Calculated properties

[r²SCAN shifted to the HSE06 gap] antiferroelectric NaCN [Pmmn, #59]: E_onset (direct absorption, α = 1/μm) = 7.09 eV, calculated E_onset − Eg = 0.24 eV, E_onset (direct absorption, α = 10/μm) = 7.12 eV, absorption coefficient at 589 nm from direct transitions = 0.00 per μm, maximum theoretical PV efficiency for a 0.5-micrometer-thick absorber (direct absorption only) = 0.0 %
[r²SCAN+U+rVV10 shifted to the HSE06 gap] Mn(PF6)2 [P-1, #2]: E_onset (direct absorption, α = 1/μm) = 7.42 eV, calculated E_onset − Eg = 0.06 eV, E_onset (direct absorption, α = 10/μm) = 9.77 eV, absorption coefficient at 589 nm from direct transitions = 0.00 per μm, maximum theoretical PV efficiency for a 0.5-micrometer-thick absorber (direct absorption only) = 0.0 %
[r²SCAN+U shifted to the HSE06 gap] CaCrO(AsO4) [C2/c, #15]: E_onset (direct absorption, α = 1/μm) = 3.69 eV, calculated E_onset − Eg = 0.26 eV, E_onset (direct absorption, α = 10/μm) = 5.21 eV, absorption coefficient at 589 nm from direct transitions = 0.00 per μm, maximum theoretical PV efficiency for a 0.5-micrometer-thick absorber (direct absorption only) = 0.5 %
[r²SCAN+rVV10 shifted to the HSE06 gap] C4S3Cl4 [P-1, #2]: E_onset (direct absorption, α = 1/μm) = 3.05 eV, calculated E_onset − Eg = 0.12 eV, E_onset (direct absorption, α = 10/μm) = 3.39 eV, absorption coefficient at 589 nm from direct transitions = 0.00 per μm, maximum theoretical PV efficiency for a 0.5-micrometer-thick absorber (direct absorption only) = 3.9 %
[r²SCAN shifted to the HSE06 gap] Cu2V2O7 [Fdd2]: E_onset (direct absorption, α = 1/μm) = 3.50 eV, calculated E_onset − Eg = 0.06 eV, E_onset (direct absorption, α = 10/μm) = 3.54 eV, absorption coefficient at 589 nm from direct transitions = 0.00 per μm, maximum theoretical PV efficiency for a 0.5-micrometer-thick absorber (direct absorption only) = 1.2 %
[r²SCAN+U shifted to the HSE06 gap] Na4Cr3VO8 [R-3m, #166]: E_onset (direct absorption, α = 1/μm) = 3.04 eV, calculated E_onset − Eg = 0.12 eV, E_onset (direct absorption, α = 10/μm) = 5.03 eV, absorption coefficient at 589 nm from direct transitions = 0.00 per μm, maximum theoretical PV efficiency for a 0.5-micrometer-thick absorber (direct absorption only) = 1.2 %
[r²SCAN shifted to the HSE06 gap] GaNbO4 [Pnc2, #30]: E_onset (direct absorption, α = 1/μm) = 4.84 eV, calculated E_onset − Eg = 0.14 eV, E_onset (direct absorption, α = 10/μm) = 5.00 eV, absorption coefficient at 589 nm from direct transitions = 0.00 per μm, maximum theoretical PV efficiency for a 0.5-micrometer-thick absorber (direct absorption only) = 0.0 %
[r²SCAN shifted to the HSE06 gap] Ta2O5 [Cm]: E_onset (direct absorption, α = 1/μm) = 4.82 eV, calculated E_onset − Eg = 0.14 eV, E_onset (direct absorption, α = 10/μm) = 5.21 eV, absorption coefficient at 589 nm from direct transitions = 0.00 per μm, maximum theoretical PV efficiency for a 0.5-micrometer-thick absorber (direct absorption only) = 0.0 %
[r²SCAN+rVV10 shifted to the HSE06 gap] C7H11MnN2O4P [P2_1, #4]: E_onset (direct absorption, α = 1/μm) = 3.29 eV, calculated E_onset − Eg = 0.04 eV, E_onset (direct absorption, α = 10/μm) = 6.09 eV, absorption coefficient at 589 nm from direct transitions = 0.00 per μm, maximum theoretical PV efficiency for a 0.5-micrometer-thick absorber (direct absorption only) = 1.1 %
[r²SCAN+rVV10 shifted to the HSE06 gap] C15H21NO3 [P2_1, #4]: E_onset (direct absorption, α = 1/μm) = 4.24 eV, calculated E_onset − Eg = 0.00 eV, E_onset (direct absorption, α = 10/μm) = 4.28 eV, absorption coefficient at 589 nm from direct transitions = 0.00 per μm, maximum theoretical PV efficiency for a 0.5-micrometer-thick absorber (direct absorption only) = 0.0 %
[r²SCAN+rVV10 shifted to the HSE06 gap] BiGa2Se4 [P4/nnc]: E_onset (direct absorption, α = 1/μm) = 2.93 eV, calculated E_onset − Eg = 0.12 eV, E_onset (direct absorption, α = 10/μm) = 3.03 eV, absorption coefficient at 589 nm from direct transitions = 0.00 per μm, maximum theoretical PV efficiency for a 0.5-micrometer-thick absorber (direct absorption only) = 5.4 %
[r²SCAN shifted to the HSE06 gap] AgPH2S4 [P1]: E_onset (direct absorption, α = 1/μm) = 3.69 eV, calculated E_onset − Eg = 0.14 eV, E_onset (direct absorption, α = 10/μm) = 4.18 eV, absorption coefficient at 589 nm from direct transitions = 0.00 per μm, maximum theoretical PV efficiency for a 0.5-micrometer-thick absorber (direct absorption only) = 0.7 %
[r²SCAN shifted to the HSE06 gap] Na4Ti5O12 [C2/m, #12]: E_onset (direct absorption, α = 1/μm) = 4.67 eV, calculated E_onset − Eg = 0.10 eV, E_onset (direct absorption, α = 10/μm) = 4.90 eV, absorption coefficient at 589 nm from direct transitions = 0.00 per μm, maximum theoretical PV efficiency for a 0.5-micrometer-thick absorber (direct absorption only) = 0.0 %
[r²SCAN+rVV10 shifted to the HSE06 gap] C8H11N3O4Zn [P-1]: E_onset (direct absorption, α = 1/μm) = 4.16 eV, calculated E_onset − Eg = 0.00 eV, E_onset (direct absorption, α = 10/μm) = 4.20 eV, absorption coefficient at 589 nm from direct transitions = 0.00 per μm, maximum theoretical PV efficiency for a 0.5-micrometer-thick absorber (direct absorption only) = 0.0 %
[r²SCAN shifted to the HSE06 gap] K4Ge9O20 [I4_1/a, #88]: E_onset (direct absorption, α = 1/μm) = 5.48 eV, calculated E_onset − Eg = 0.31 eV, E_onset (direct absorption, α = 10/μm) = 6.26 eV, absorption coefficient at 589 nm from direct transitions = 0.00 per μm, maximum theoretical PV efficiency for a 0.5-micrometer-thick absorber (direct absorption only) = 0.0 %
[r²SCAN+U+rVV10 shifted to the HSE06 gap] Mn3GeI8 [R-3m]: E_onset (direct absorption, α = 1/μm) = 3.40 eV, calculated E_onset − Eg = 0.27 eV, E_onset (direct absorption, α = 10/μm) = 3.51 eV, absorption coefficient at 589 nm from direct transitions = 0.00 per μm, maximum theoretical PV efficiency for a 0.5-micrometer-thick absorber (direct absorption only) = 1.8 %
[r²SCAN+rVV10 shifted to the HSE06 gap] FrRbAt2 [R-3m, #166]: E_onset (direct absorption, α = 1/μm) = 3.85 eV, calculated E_onset − Eg = 0.02 eV, E_onset (direct absorption, α = 10/μm) = 4.72 eV, absorption coefficient at 589 nm from direct transitions = 0.00 per μm, maximum theoretical PV efficiency for a 0.5-micrometer-thick absorber (direct absorption only) = 0.2 %
[r²SCAN+rVV10 shifted to the HSE06 gap] Ba(NH3)2S2 [P-1, #2]: E_onset (direct absorption, α = 1/μm) = 3.38 eV, calculated E_onset − Eg = 0.52 eV, E_onset (direct absorption, α = 10/μm) = 5.39 eV, absorption coefficient at 589 nm from direct transitions = 0.00 per μm, maximum theoretical PV efficiency for a 0.5-micrometer-thick absorber (direct absorption only) = 1.4 %
[r²SCAN shifted to the HSE06 gap] Li3In(BO3)2 [P2_1/c, #14]: E_onset (direct absorption, α = 1/μm) = 6.17 eV, calculated E_onset − Eg = 0.72 eV, E_onset (direct absorption, α = 10/μm) = 6.77 eV, absorption coefficient at 589 nm from direct transitions = 0.00 per μm, maximum theoretical PV efficiency for a 0.5-micrometer-thick absorber (direct absorption only) = 0.0 %
[r²SCAN+U+rVV10 shifted to the HSE06 gap] Rb3Tl3CrCl8 [C2/m, #12]: E_onset (direct absorption, α = 1/μm) = 4.85 eV, calculated E_onset − Eg = 1.69 eV, E_onset (direct absorption, α = 10/μm) = 6.24 eV, absorption coefficient at 589 nm from direct transitions = 0.00 per μm, maximum theoretical PV efficiency for a 0.5-micrometer-thick absorber (direct absorption only) = 0.5 %
[r²SCAN shifted to the HSE06 gap] ZnMnAl4Se8 [C2, #5]: E_onset (direct absorption, α = 1/μm) = 3.42 eV, calculated E_onset − Eg = 0.19 eV, E_onset (direct absorption, α = 10/μm) = 4.10 eV, absorption coefficient at 589 nm from direct transitions = 0.00 per μm, maximum theoretical PV efficiency for a 0.5-micrometer-thick absorber (direct absorption only) = 1.7 %
[r²SCAN shifted to the HSE06 gap] CsNa2BO3 [Pmmn, #59]: E_onset (direct absorption, α = 1/μm) = 6.15 eV, calculated E_onset − Eg = 0.95 eV, E_onset (direct absorption, α = 10/μm) = 7.18 eV, absorption coefficient at 589 nm from direct transitions = 0.00 per μm, maximum theoretical PV efficiency for a 0.5-micrometer-thick absorber (direct absorption only) = 0.0 %
[r²SCAN+rVV10 shifted to the HSE06 gap] CsRb3In2Br6 [C2/m, #12]: E_onset (direct absorption, α = 1/μm) = 3.93 eV, calculated E_onset − Eg = 0.11 eV, E_onset (direct absorption, α = 10/μm) = 4.36 eV, absorption coefficient at 589 nm from direct transitions = 0.00 per μm, maximum theoretical PV efficiency for a 0.5-micrometer-thick absorber (direct absorption only) = 0.1 %
[r²SCAN shifted to the HSE06 gap] TlPr(SeO4)2 [R-3, #148] (remark: 4f levels left out): E_onset (direct absorption, α = 1/μm) = 5.74 eV, calculated E_onset − Eg = 0.00 eV, E_onset (direct absorption, α = 10/μm) = 5.90 eV, absorption coefficient at 589 nm from direct transitions = 0.00 per μm, maximum theoretical PV efficiency for a 0.5-micrometer-thick absorber (direct absorption only) = 0.0 %
[r²SCAN shifted to the HSE06 gap] KLaSi(CN2)4 [P2_12_12, #18]: E_onset (direct absorption, α = 1/μm) = 5.32 eV, calculated E_onset − Eg = 0.09 eV, E_onset (direct absorption, α = 10/μm) = 5.48 eV, absorption coefficient at 589 nm from direct transitions = 0.00 per μm, maximum theoretical PV efficiency for a 0.5-micrometer-thick absorber (direct absorption only) = 0.0 %
[r²SCAN shifted to the HSE06 gap] AgMgScF6 [P-31c, #163]: E_onset (direct absorption, α = 1/μm) = 6.01 eV, calculated E_onset − Eg = 0.78 eV, E_onset (direct absorption, α = 10/μm) = 6.44 eV, absorption coefficient at 589 nm from direct transitions = 0.00 per μm, maximum theoretical PV efficiency for a 0.5-micrometer-thick absorber (direct absorption only) = 0.0 %
[r²SCAN+rVV10 shifted to the HSE06 gap] C8H4FNO2 [P2_1/c, #14]: E_onset (direct absorption, α = 1/μm) = 2.85 eV, calculated E_onset − Eg = 0.04 eV, E_onset (direct absorption, α = 10/μm) = 3.01 eV, absorption coefficient at 589 nm from direct transitions = 0.00 per μm, maximum theoretical PV efficiency for a 0.5-micrometer-thick absorber (direct absorption only) = 6.1 %
[r²SCAN+rVV10 shifted to the HSE06 gap] ZnC2S2O6F6 [R-3, #148]: E_onset (direct absorption, α = 1/μm) = 8.38 eV, calculated E_onset − Eg = 0.24 eV, E_onset (direct absorption, α = 10/μm) = 8.69 eV, absorption coefficient at 589 nm from direct transitions = 0.00 per μm, maximum theoretical PV efficiency for a 0.5-micrometer-thick absorber (direct absorption only) = 0.0 %
[r²SCAN shifted to the HSE06 gap] LiBa3NbO6 [R-3c, #167]: E_onset (direct absorption, α = 1/μm) = 4.73 eV, calculated E_onset − Eg = 0.16 eV, E_onset (direct absorption, α = 10/μm) = 5.19 eV, absorption coefficient at 589 nm from direct transitions = 0.00 per μm, maximum theoretical PV efficiency for a 0.5-micrometer-thick absorber (direct absorption only) = 0.0 %
[r²SCAN shifted to the HSE06 gap] Ba3HfZr2O9 [P-3m1, #164]: E_onset (direct absorption, α = 1/μm) = 5.10 eV, calculated E_onset − Eg = 0.27 eV, E_onset (direct absorption, α = 10/μm) = 5.68 eV, absorption coefficient at 589 nm from direct transitions = 0.00 per μm, maximum theoretical PV efficiency for a 0.5-micrometer-thick absorber (direct absorption only) = 0.0 %
[r²SCAN+rVV10 shifted to the HSE06 gap] Cs3Zn(NO3)I4 [Pnma, #62]: E_onset (direct absorption, α = 1/μm) = 4.57 eV, calculated E_onset − Eg = 0.10 eV, E_onset (direct absorption, α = 10/μm) = 5.24 eV, absorption coefficient at 589 nm from direct transitions = 0.00 per μm, maximum theoretical PV efficiency for a 0.5-micrometer-thick absorber (direct absorption only) = 0.0 %
[r²SCAN shifted to the HSE06 gap] Ba2ScAlO5 [Cm, #8]: E_onset (direct absorption, α = 1/μm) = 3.88 eV, calculated E_onset − Eg = 0.57 eV, E_onset (direct absorption, α = 10/μm) = 6.03 eV, absorption coefficient at 589 nm from direct transitions = 0.00 per μm, maximum theoretical PV efficiency for a 0.5-micrometer-thick absorber (direct absorption only) = 0.5 %